r²SCAN+rVV10 predicts that Pm-3m ScPt3(100) on Cmcm HfSi2(010), fit 4 has a work of separation W$_{sep}$ of 4.56 J/m2, a shortest nearest-neighbor distance across the interface of 2.51 Å and a ΔΦ (ScPt$_{3}$ relative to HfSi$_{2}$) of 1.05 eV.
r²SCAN+rVV10 gives Pm-3m NbIr3(100) on I4/mmm Y2BiO2(001) a work of separation W$_{sep}$ of 3.92 J/m2, a shortest nearest-neighbor distance across the interface of 2.76 Å and a ΔΦ (NbIr$_{3}$ relative to Y$_{2}$BiO$_{2}$) of -0.242 eV.
r²SCAN+rVV10 predicts that Pna21 CdP2(100) on Fm-3m Cs2TeCl6(100) has a work of separation W$_{sep}$ of 0.237 J/m2, a shortest nearest-neighbor distance across the interface of 2.74 Å and an interfacial dipole of 1.27 eV.
r²SCAN+rVV10 gives hexagonal Zr (0001) deposited on fcc Rh (111) a work of separation W$_{sep}$ of 5.71 J/m2, a shortest nearest-neighbor distance across the interface of 2.48 Å and a ΔΦ (Zr relative to Rh) of -0.928 eV.